First-principles data

Formula & Space group & Case & Method & Remark & Result \\
\hline
zinc-blende gallium arsenide & - & Ta_Ga, lowest-energy configuration for each charge state & HSE06 & - & isotropic principal value of the elastic dipole (positive if it expands the crystal) (charge 0) 3.5 eV \\
W & Im-3m & Ni on W's site next to a vacancy of W, in the lowest form on its migration path & r2SCAN & the same calculation in PBEsol missed its lab check & isotropic principal value of the elastic dipole (positive if it expands the crystal) -19.2 eV \\
sphalerite-type cadmium telluride & - & Bi_Cd, lowest-energy configuration for each charge state & DD-r²SCAN & not checked against measurements & isotropic principal value of the elastic dipole (positive if it expands the crystal) (charge +1, Fermi level at the valence band top) 6.1 eV \\
zinc-blende ZnSe & - & Ge_Zn, lowest-energy configuration for each charge state & HSE06 & not checked against measurements & isotropic principal value of the elastic dipole (positive if it expands the crystal) (charge +2, Fermi level at the valence band top) 4.5 eV \\